Computed values

rutile SnO2 (P42/mnm), Lu substituting for Sn, 1 in 8 / GGA-PBEsol (remark: doubtful: the moment doesn't fit the electron count, so bands are partly filled on this k-mesh) / net spin magnetic moment per cell 0.505 μ_B / maximum local spin moment 0.078 μ_B
tetragonal MnN (I4/m) / MACE-MPA-0 (machine-learned potential) / E_form -0.3 eV atom⁻¹
hexagonal PdBaAs(11-20) slab (P-6m2), d_slab = 4.3 Å / HSE (remark: doubtful) / DOS within ~0.2 eV of EF 0.777 states/eV per atom
MoTa3, (001)-oriented film, ~11 Å thick ({332} of the parent cubic lattice), outermost Ta replaced by Hf / GGA-PBEsol / DOS within ~0.2 eV of EF 0.989 states/eV per atom